Crystal, Case, Method, Remark, Result
gaseous SiBrI⁻, "doublet, anion of: bromoiodosilylene", ωB97X-D3(BJ), -, "vibrational wavenumber in the harmonic approximation (mode 1 out of 3, lowest first) 86 1/cm; vibrational wavenumber in the harmonic approximation (mode 2 out of 3, lowest first) 286 1/cm; vibrational wavenumber in the harmonic approximation (mode 3 out of 3, lowest first) 330 1/cm"
tetragonal P42/nmc HfO2 co-doped with La on 12.5% of cation sites and F on 6.25% of anion sites, "zero pressure, one Hf28La4O60F4 SQS", DFT (PBEsol), "the same calculation in r2SCAN+rVV10 missed its lab check; the tetragonal cell is distorted, and is tetragonal only on average", relative energy with respect to the ferroelectric Pca2_1 phase 12.0 meV per formula unit
gaseous GeMe(CF3)⁻, "doublet, anion of: methyl(trifluoromethyl)germanium", ωB97X-D3(BJ), -, zero-point vibrational energy (ZPVE) 1.316 eV
α-cristobalite SiO2(101) with 4.9 Q³ silanols/nm², "C atom (in a molecule with no bond to the surface; bonded to N and 3 C; one of 2 alike) of intact adsorbed SiH2(NHtBu)2, areal coverage of 0.61 per square nanometer", r2SCAN+rVV10, -, bond length d(C-N) 1.49 Å; r(C-C) 1.53 Å; perpendicular height above the outermost heavy atom of the adsorbate-free substrate 2.2 Å